Computed values

Within mBEEF, Zr2Si2TeSe in P4mm (under biaxial strain of -1% in the (110) plane) (remark: doubtful: it relaxed to a cell whose proportions differ from the given one's by over 8%) is found to have a N(E) within ~0.2 eV of E_F of 0.241 states/eV per atom, a strain energy of 1.465 meV per atom and a direction-averaged in-plane stress σ_ip (positive for tension) of -0.978 GPa. Sr2PdAl in R3m was studied in HISS+SOC, where its N(E) within ~0.2 eV of E_F equals 0.668 states/eV per atom and its average Fermi velocity equals 5.045 10⁵ m/s. YCaC4 in Cmmm (uniaxially strained by +3% along [001], zero transverse strain) was studied in PBEsol, where its N(E) within ~0.2 eV of E_F equals 0.154 states/eV per atom, its strain energy equals 6.342 meV per atom and its σ (uniaxial, tension positive) equals 4.489 GPa. MgSn5 in Cmmm was studied in PBEsol, where its N(E) within ~0.2 eV of E_F equals 0.460 states/eV per atom.